Computed values

ZrGeSi (Cmcm)
functional: r²SCAN
elongation of the equilibrium shape: 1.01
flatness of the equilibrium shape: 1.22
share of the equilibrium shape on its main form of face: 27 %
mean surface energy of the equilibrium shape: 1.389 J/m²
formation energy of a 5 nm particle: -0.453 eV per atom
sphericity of the equilibrium shape: 0.95

monoclinic zinc diphosphide, interstitial iron atom (Fe_i)
functional: r2SCAN, against HSE06's band edges
defect's donor level, below the conduction-band bottom: 0.76 eV
defect's deepest level, from the nearer band edge: 0.68 eV

AlSn15O32 (Fmmm)
functional: GGA-PBEsol
density: 6.68 g/cm³
energy above competing phases: 30 meV/atom
states at Fermi level: 0.17 per eV per atom

Ruddlesden–Popper Ba3Sn2O7
functional: r2SCAN+rVV10
density: 6.89 g/cm³
energy above competing phases: -1 meV/atom
cohesive energy: 5.44 eV/atom